Calculated properties

We ran PBE+rVV10L on a sheet of NbWS₄ [#8] (2 layers) and found that its work function is 5.95 eV.
We ran PBEsol0 on Zr substituting for Ti (next to 3 S and 3 Se) in TiSnS3Se [P3m1] (1 in 6) and found that its computed largest energy gap near the Fermi level is 1.242 eV and its computed HOMO-LUMO gap is 1.242 eV.
When anatase-type iridium(IV) oxide (0 0 1) (4.8 Å film) is calculated with PBEsol, the work function is 5.06 eV.
We ran PET-OMat-S (machine-learned potential) on CdSnSb₂ [#160] and found that its compression modulus is 35 GPa.